First-principles data

Calculations on the Al-Ca pair (Al(Hf)–Ca(Hf)) in monoclinic HfO2 (space group P21/c) with PBE0 (remark: the host may rearrange around Al_Hf–Ca_Hf(-1); the host may rearrange around Ca_Hf(0)) yield an association energy (positive if bound) for Al(Hf)^- + Ca(Hf)^0 → (Al(Hf)-Ca(Hf))^- of 1.34 eV.

With hybrid DFT (HSE06), we obtain for the Ca-N pair (Ca(Ga)–N(O)) in beta-Ga2O3 (space group C2/m) an association energy (positive if bound) for Fermi level at the host's own trapped hole's level of 0.81 eV, an association energy (positive if bound) for Fermi level at the conduction band minimum of -0.98 eV and an association energy (positive if bound) for neutral defects of 0.91 eV.

Calculations on the As-P pair (As(Si)–P(C)) in 4H-SiC (space group P63mc) with hybrid DFT (HSE06) (remark: As_Si–P_C(0) can rearrange into a lower defect) yield an association energy (positive if bound) for As(Si)^+ + P(C)^+ + 2 e⁻ → (As(Si)-P(C))^0 of 0.72 eV.

Calculations on the Zn-vacancy pair (Zn(Al)–V(Al)) in corundum (Al2O3) with hybrid DFT (HSE06) (remark: Zn_Al–v_Al(0) can rearrange into a lower defect; Zn_Al–v_Al can rearrange into a lower defect; v_Al can rearrange into a lower defect) yield an association energy (positive if bound) for neutral defects of 0.70 eV.